{"formula": "SiO2 on Si3N4", "case": "N atom (bonded to 4 Si at 1.76 to 1.98 Å; 1.9 Å from the defect's centre; 3.5 Å into the amorphous Si3N4 from the interface) at a Si dangling bond (backed by two N and one O) (charge +1; 1.9 Å into the amorphous Si3N4 from the interface) in a stack", "xc": "r²SCAN ΔSCF on HSE06 geometries", "remark": "atoms' shifts narrowly missed their lab check; one small model of the interface", "core-level shift (CLS) of N 1s from its mean binding energy inside the pristine (defect-free) amorphous Si3N4 [eV]": 2.10}